| Crystal | Symmetry | Case | Functional | Result |
|---|---|---|---|---|
| LuGaSn2 | P4/nmm | - | DFT-PBEsol | wavenumber of the lowest-lying optical phonon at the Brillouin zone centre (negative if imaginary) 33.69 cm-1 |
| La2Ni4AuSi3 | P-4m2 | - | SevenNet-l3i5 (machine-learned potential) | wavenumber of the lowest-lying optical phonon at the Brillouin zone centre (negative if imaginary) 11.99 cm-1 |
| SrLi₂Pt | Cmcm, No. 63 | - | DFT-PBEsol | wavenumber of the lowest-lying optical phonon at the Brillouin zone centre (negative if imaginary) 40.01 cm-1 |
| Fe₃Pt₂PdNi₆ | Pmm2, No. 25 | - | SevenNet-0 (machine-learned potential) | wavenumber of the lowest-lying optical phonon at the Brillouin zone centre (negative if imaginary) 60.26 cm-1 |
| Ti₂WAl₂ | C2/m, No. 12 | - | PET-OMat-S (machine-learned potential) | wavenumber of the lowest-lying optical phonon at the Brillouin zone centre (negative if imaginary) 127.7 cm-1 |
| SrGa2 | P6/mmm | +1.5% uniaxial strain along [1-100] | DFT-PBEsol | wavenumber of the lowest-lying optical phonon at the Brillouin zone centre (negative if imaginary) 75.16 cm-1 |
| Sc₄GaN₅ | I-4m2, No. 119 | - | DFT-PBEsol | wavenumber of the lowest-lying optical phonon at the Brillouin zone centre (negative if imaginary) 103.2 cm-1 |
| CdAuF5 | P-1 | - | DFT-PBEsol | wavenumber of the lowest-lying optical phonon at the Brillouin zone centre (negative if imaginary) 56.20 cm-1; mean clamped-ion dielectric constant 2.777; directionally averaged long-wavelength refractive index 1.667 |
| NbIr₂Co | Ama2, No. 40 | - | SevenNet-0 (machine-learned potential) | wavenumber of the lowest-lying optical phonon at the Brillouin zone centre (negative if imaginary) 58.93 cm-1 |
| Zr₃RhFe₂Al₃ | P-62m, No. 189 | - | MACE-MPA-0 (machine-learned potential) | wavenumber of the lowest-lying optical phonon at the Brillouin zone centre (negative if imaginary) 92.07 cm-1 |
| TiAu₆Al₆ | Immm, No. 71 | - | PET-OMat-S (machine-learned potential) | wavenumber of the lowest-lying optical phonon at the Brillouin zone centre (negative if imaginary) -65.63 cm-1 |
| LiIn₃As₂S₂ | P-4m2, No. 115 | - | PET-MAD-S 1.6 (machine-learned potential) | wavenumber of the lowest-lying optical phonon at the Brillouin zone centre (negative if imaginary) 49.17 cm-1 |